formula	space group	case	theory	remark	result	observed
monoclinic Rb2Li2ThO4	C2/m, No. 12	S_O (4-fold site), on 1 of 16 sublattice sites	r2SCAN+D4	doubtful: it includes the strain energy of another functional's geometry	substitutional energy 1.92 eV	-
trigonal In2GaSe2S	P3m1, No. 156	P_Se (site 2 of 4), on 1 of 16 sublattice sites	SevenNet-0+D3(BJ) (machine-learned potential)	-	substitutional energy 1.52 eV	-
MgPt2In	I4/mmm	-	r2SCAN+rVV10	-	formation energy per atom -0.74 eV/atom	-
monoclinic HfZr2SSe3Te2	Cm, No. 8	-	rev-vdW-DF2	-	density of states N(E) averaged over approximately E_F ± 0.4 eV 0.210 states/eV per atom; Hf3SSe3Te2–Zr3SSe3Te2 mixing energy (Cm endmembers as reference) -3.844 meV atom⁻¹	-
monoclinic Y2Pt3ZnCd2	Cm, No. 8	-	HSE	-	calculated bandgap energy 0.00 eV	-
Sc4CuTe	P21/m	Se substituting for Te, 1 in 4	r²SCAN	-	density of states N(E) averaged over approximately E_F ± 0.4 eV 0.948 states/eV per atom	-
Pd2CuSn	Fm-3m	-	r²SCAN	-	density of states N(E) averaged over approximately E_F ± 0.4 eV 0.393 states/eV per atom	-
monoclinic LiCoPO4	C2/c, No. 15	Co_Li×, 42 atoms per supercell, pure elements as reference	GAM	doubtful: it includes the strain energy of another functional's geometry	energy of formation 3.70 eV	-
trigonal ordered Ta0.5Nb0.5W2 (10-10)	P-3m1, No. 164	slab thickness = 11.7 Å	GGA-PBEsol	doubtful	density of states N(E) averaged over approximately E_F ± 0.2 eV 0.688 states/eV per atom	-
rhombohedral CaCuZnAl	R3m, No. 160	V_Ca×, supercell size: 32 atoms	GGA-PBEsol	-	density of states N(E) averaged over approximately E_F ± 0.4 eV 0.405 states/eV per atom	-
tetragonal Nb6NiCu (100)	I4/mmm, No. 139	slab thickness = 4.6 Å	SevenNet-l3i5 (machine-learned potential)	-	surface energy per unit area 1.62 J m⁻²	-
scheelite-type ZrSiO4	-	Re_Zr, on 1 of 8 sublattice sites	HSE	-	calculated ε(lowest unoccupied) − ε(highest occupied) 2.868 eV; total spin magnetic moment of the cell 1 μB; maximum local spin moment 0.655 μB	-
rhombohedral LaYS2 (11-20)	R-3m, No. 166	slab thickness = 3.9 Å	MS-PBEl	doubtful	density of states N(E) averaged over approximately E_F ± 0.2 eV 0.895 states/eV per atom	-
tetragonal ZrW4Mo5 (101)	P4/mmm, No. 123	slab thickness = 9.3 Å	HISS	doubtful: it includes the strain energy of another functional's geometry	surface energy per unit area 3.82 J m⁻²	-
HfGaAl2	Fmmm	-	HSE	-	density of states N(E) averaged over approximately E_F ± 0.4 eV 0.240 states/eV per atom	-
hcp Au	P63/mmc	(11-20) surface, 5.7 Å film	GGA-PBEsol	-	surface energy per unit area 1.16 J m⁻²	Au (Fm-3m): mean surface energy 1.37 J/m²
monoclinic PbCdSn2Se2S2	C2/m, No. 12	-	PET-MAD-S 1.6 (machine-learned potential)	-	average volume per atom 25.6 Å³/atom	-
weissbergite (TlSbS2)	P-1	(100) surface, 8.6 Å film	GGA-PBEsol	-	electron affinity (EA) 3.93 eV	-
Ca2CrTaO6	C2/m	Ti substituting for Cr, 1 in 4	N12	not the ground state; doubtful: the run may have ended in a false, metastable or unconverged electronic or spin state	total spin magnetic moment of the cell 7.998 μB	-
rhombohedral LaZnPS (11-20)	R-3m, No. 166	slab thickness = 6.5 Å	GGA-PBEsol	-	surface energy per unit area 0.59 J m⁻²	-
cubic K2GeF6 (111)	-	slab thickness = 14.2 Å	PBEsol+D3(BJ)	doubtful: it includes the strain energy of another functional's geometry	surface energy per unit area 0.22 J m⁻²	-
trigonal Ga3Se2S	P3m1, No. 156	-	DD-RSH-CAM	-	calculated largest energy gap near the Fermi level 2.188 eV; calculated ε(lowest unoccupied) − ε(highest occupied) 2.188 eV	-
trigonal ordered HfSe1.5Te0.5	P3m1, No. 156	As_Te (site 1 of 2), on 1 of 8 sublattice sites	optB88-vdW	doubtful: it includes the strain energy of another functional's geometry	substitutional energy 0.90 eV	-
orthorhombic ordered Ni2Ge0.5Si0.5 (100)	Pmn2_1, No. 31	slab thickness = 3.7 Å	EV93	-	density of states N(E) averaged over approximately E_F ± 0.2 eV 1.003 states/eV per atom	-
AlB2-type YB2	P6/mmm, No. 191	-	r2SCAN+rVV10	-	density of states N(E) averaged over approximately E_F ± 0.4 eV 0.286 states/eV per atom	-
monoclinic SnSi6Ge7	Cm, No. 8	Sb_Ge (site 7 of 7), on 1 of 21 sublattice sites	PET-OMAD-S (machine-learned potential)	-	substitutional energy 0.73 eV	-
orthorhombic AgPS	Pnma, No. 62	-	HISS	-	calculated bandgap energy 1.24 eV	-
Ti3Fe2Al	P4/mmm	(101) surface, 11.1 Å film	MS0	-	density of states N(E) averaged over approximately E_F ± 0.2 eV 0.445 states/eV per atom	-
tetragonal Fr2AgAuCl6	I4/mmm, No. 139	-	GGA-PBEsol	-	elastic stiffness constant C13 6.81 GPa; elastic stiffness constant C33 29.42 GPa; elastic stiffness constant C44 6.96 GPa; Poisson's ratio ν_H in the Hill approximation 0.275; polycrystalline P-wave velocity 2.311 km/s; isotropic aggregate V_S 1.287 km/s	-
CuFeSb	P4/nmm	-	HSE	doubtful: it includes the strain energy of another functional's geometry	formation energy per atom -0.04 eV/atom	-
monoclinic Mg3ZnAl (001)	C2/m, No. 12	slab thickness = 8.3 Å	r²SCAN	-	density of states N(E) averaged over approximately E_F ± 0.2 eV 0.367 states/eV per atom	-
chalcopyrite ZnSnP2	-	Ag_Zn, on 1 of 8 sublattice sites	HSE	doubtful: it includes the strain energy of another functional's geometry	substitutional energy 1.91 eV	-